DFT results

crystal	space group	system	method	remark	result
isolated Ag adatom on TiN(111) with O adsorbed at full coverage on the would-be N sites of the next layer	-	-	transition-state theory on r2SCAN+rVV10	this method missed its lab check on barriers; an idealized termination	surface-diffusion hop rate per path, lowest-barrier direction, 25 °C 5e+10 s⁻¹
TiO2 in the rutile structure with Ga on 2 of the Ti sites and Cl on 2 of the O sites in 8 formula units	-	most stable of the configurations tested, unstressed, monoclinic Cm	r2SCAN+rVV10	not checked against measurements	effective number of neighbours coordinating gallium 4.9; largest gallium shift from the ideal position 0.36 Å; largest oxygen shift from the ideal position 0.28 Å; largest chlorine shift from the ideal position 0.09 Å
m-zirconia	-	zirconium monovacancy, spin state with total moment 0 μB for defect charge -2 and 1 μB for defect charge -3, metastable form of the defect at charge -2	HSE06	one charge is never the lowest (negative U); one vibration describes it poorly; the host also self-traps holes; from an extrapolated curve; such barriers missed their lab check, and real ones can be far lower	non-radiative hole-capture barrier by Marcus theory, starting from charge state -3 0.17 eV
amorphous InGaZnO4 of low density (5.24 g/cm³)	-	Zn atom (bonded to 4 O at 1.88 to 2.05 Å), defect-free, quenched sample 2	r2SCAN with semicore states	such values missed their lab check; a learned potential made the glass	⁶⁷Zn quadrupolar coupling constant C_Q -27.8 MHz
TiO2 in the rutile structure with La on 2 of the Ti sites and Cl on 2 of the O sites in 8 formula units	-	relaxed to zero stress, lowest-energy configuration sampled, SG P1	r2SCAN+rVV10	not checked against measurements; the rutile cell is probably only metastable; the rutile cell is partly reconstructed	avg. bond distance for Ti 1.896 Å; length of the shortest bond to any titanium atom 1.797 Å; effective number of neighbours coordinating titanium 4.6; largest titanium shift from the ideal position 0.71 Å; avg. bond distance for La 2.407 Å; length of the shortest bond to any lanthanum atom 2.361 Å
gaseous GeMe2Et	-	name: ethyldimethylgermanium	PBE0-D3(BJ)//ωB97X-D3(BJ)	not checked against measurements	vertical IP 7.17 eV; adiabatic ionisation energy 6.18 eV; VEA 0.47 eV; electron affinity E(optimized neutral) − E(optimized anion) 1.13 eV; anion VDE 1.65 eV
(0001) surface of β-Si3N4 terminated by NH2 (6.0 nm⁻²) and NH (6.0 nm⁻²)	-	etch step (*N)2(*NH)SiF + HF(g) → (*N)2SiF2···*NH2 (HF adding across the Si-N back bond (to *NH); biaxially strained by -4%), lateral cell size: 1.38 nm²	HSE06-D3(BJ)//r2SCAN+rVV10	r2SCAN+rVV10 missed its lab check on barriers; a lower path may exist	intrinsic activation barrier (referenced to the adsorbed reactants) 1.48 eV; relative TS energy (separated reactants = 0) 1.02 eV; reverse barrier height 0.64 eV
isolated Be⁰–Ge⁰ atom pair	-	lowest unrestricted SCF solution located	scalar-relativistic PBE0	unlike r2SCAN's	difference between the numbers of majority- and minority-spin electrons at 1.1 Å 0.00
Ru (ruthenium)	P63/mmc	silver impurity atom on the (0001) facet, Ag dopant in a topmost-layer Ru site midway across the terrace, line density 1 per 8.1 Å of step, close-packed B step (triangular riser), non-reconstructed (01-19) vicinal face, A-B step alternation, 10.5 Å mean terrace width	PBEsol	-	Δz above the unrelaxed top layer of the terrace 0.30 Å; shortest silver-ruthenium distance 2.78 Å
OH/CoSi2(111) adlayer system with Si termination	-	periodic surface cell of 1.12 square nanometres	r2SCAN+rVV10//rev-vdW-DF2	not checked against measurements; the surface itself rearranges; lies above a mixture of thinner and denser layers in rev-vdW-DF2	integral formation energy per adsorbate at 11.7 nm⁻², H2O(g)/H2(g) references -1.15 eV
alpha-Al2O3	R-3c	Cl on O's site next to interstitial H, charge +1, spin 1/2, about C1 symmetry, nucleus: O with 4 Al at 1.86 to 1.98 Å and 1 H at 2.03 Å, 2.03 Å from the atom with the most spin	HSE06	this charge is never the stable one	site-projected net spin of p character (PAW sphere) 0.041 electrons
polar orthorhombic (Pca21) Hf0.5Zr0.5O2 with Y on 6.25% of the cation sites and compensating vacancies on 1.56% of the O sites	-	clamped to the polar phase's (001) plane at -2% biaxial strain, in its own lowest orientation, one quasi-random Hf15Zr15Y2O63 cell	r2SCAN+rVV10	not checked against measurements	pseudocubic short-axis length 4.954 Å; intermediate pseudo-cubic cell parameter 5.157 Å; largest pseudocubic lattice parameter 5.285 Å
dehydrated amorphous SiO2 surface exposing strained silicon atoms and bearing 1.4 free OH groups per square nanometer	-	C atom (in CF2; bonded to 2 F, and to O and Si of the surface) of reacted CF2 (inserted into a surface Si-O bond), adsorption density 0.69 nm⁻²	r2SCAN ΔSCF on r2SCAN+rVV10 geometries	not checked against measurements; one small patch, and a learned potential made the glass; the surface is metastable, as it has a lower form; other products may be lower	C 1s CLS relative to C coordinated to 2 F in an isolated CF2 molecule -1.71 eV; C 1s BE shift, initial-state part (reference: C bonded to 2 F in gas-phase CF2) 0.77 eV; final-state effect on the C 1s core-electron binding energy shift from C bonded to 2 F in gaseous CF2 -2.48 eV
second transition state in the aqueous cleavage of the Si-N bond of Si(NHSiH3)(OSiH3)(OH)-NHSiH3 (a cluster model of silicon oxynitride) by water	-	3 further explicit waters, in pure water, associative path; at this point: H transfer	ωB97M-V/SMD//B3LYP-D4	-	Wiberg bond index (WBI) for the Si-N bond to the departing group 0.61; IAO charge on the central Si atom 1.78 e; q_IAO(leaving N) -1.10 e
monoclinic HfO2	P21/c	Ni on Hf's site, net spin 2 μB at charge 0 and 1 μB at charge -1	r2SCAN + one-dimensional multiphonon theory with HSE06 coupling	the spin is unsure; the host also self-traps holes; from an extrapolated curve; near or past the s-wave limit, so it only shows fast capture; such values missed their lab check badly, and real capture can be far faster	direct multiphonon hole capture cross-section at 300 K, charge state -1 2.9e-14 cm²
unsupported 5-cation-layer Hf0.5Zr0.5O2 (211) slab cleaved from the antipolar Pbca phase	-	10.0 x 5.2 x 5.1 Å reference cell for hkl, interleaved Hf and Zr planes, top and bottom surfaces each with 8 H2O adsorbed per 90 Å² cell	LDA on r2SCAN+rVV10 geometries	not checked against measurements	energy with respect to the bulk monoclinic (P21/c) phase and isolated H2O at 0 K -165.3 meV per cation; energy of the parent bulk crystal relative to the bulk monoclinic (P21/c) phase 26.8 meV per cation
Nb(110) with 7.3 F per nm² on its terrace	-	etch step *NbF3 + *F → NbF4(g) (the Nb is an adatom, and takes F from the terrace), 1.23 nm² cell	transition-state theory on RPBE//r2SCAN+rVV10	not checked against measurements; the products lie above the transition state; the saddle may be that of another motion	log10[k(25 °C)/s⁻¹] for crossing the barrier 8.9; log10[k(250 °C)/s⁻¹] for crossing the barrier 10.8; log10[k(600 °C)/s⁻¹] for crossing the barrier 11.8
germanium-doped Hf0.5Zr0.5O2 in the polar Pca2_1 phase, Ge on 6.25% of cation sites	-	epitaxially strained to the (001) plane of the polar phase at -2% biaxial strain, in its own lowest-energy orientation, single Hf15Zr15Ge2O64 SQS	r2SCAN+rVV10	not checked against measurements	pseudocubic short-axis length 4.917 Å; intermediate pseudo-cubic cell parameter 5.172 Å; largest pseudocubic lattice parameter 5.287 Å
dissociation of an isolated ZrF(OH) molecule into Zr(OH) and F⁻ upon capture of a free electron	-	-	ωB97M-V//ωB97X-D3(BJ)	not checked against measurements; a ground state's spin is unsure	thermochemical threshold E_th(0 K) 3.24 eV
gaseous MoClBr⁻	-	sextet, anion of: bromochloromolybdenum	ωB97X-D3(BJ)	-	harmonic vibrational frequency of mode 1 of 4 (ascending order) 56 cm-1; harmonic vibrational frequency of mode 2 of 4 (ascending order) 58 cm-1; harmonic vibrational frequency of mode 3 of 4 (ascending order) 204 cm-1; harmonic vibrational frequency of mode 4 of 4 (ascending order) 306 cm-1
loss of H⁺ from [ZnCl3(H2O)]⁻ to give [ZnCl3(OH)]²⁻ in aqueous solution	-	-	ωB97M-V/C-PCM//B3LYP-D4 with no outer waters and a literature proton hydration energy	the same calculation in ωB97M-V/SMD missed its lab check	negative base-10 logarithm of the acid dissociation constant at 25 °C 10.8
AlN (wurtzite), Lu content 16.7% of cation sites	-	(0001) film, biaxial strain ε = +3%, one quasi-random cation arrangement in an Al40Lu8N48 cell	r2SCAN+rVV10	-	Q_Bader(Al), mean 2.49 e; Q_Bader(Lu), mean 1.96 e; Q_Bader(N), mean -2.40 e
pristine Mo(110)	-	MoO2Cl2 adsorbed on a full inhibitor layer of C6H6 (bound by C6H6 → C6H5* + ½ H2; 2.6 per nm²), less one molecule per cell,, 1.54 nm² periodic slab model	transition-state theory on optB88-vdW//r2SCAN+rVV10	not checked against measurements; with estimated vibrations	Arrhenius activation energy of molecular desorption at 400 °C 4.97 eV; decadic logarithm of the molecular desorption rate constant in s⁻¹ at 250 °C -29.8; decadic logarithm of the molecular desorption rate constant in s⁻¹ at 400 °C -19.0; decadic logarithm of the molecular desorption rate constant in s⁻¹ at 550 °C -12.3
gas-phase reaction SiH2(NHtBu)2 → SiH(NHtBu)2 + H	-	-	PBE0-D3(BJ)	-	Si-H internuclear distance to the outgoing ligand in the undissociated reactant 1.490 Å; total Wiberg-Mayer bond order to the leaving ligand 0.89; relaxed bond force constant k_relaxed for the bond that dissociates 272 N/m; q_Bader(LG), reactant (LG = leaving group) -0.70 e; bond snapping energy (electronic, unrelaxed fragments) 389 kJ mol⁻¹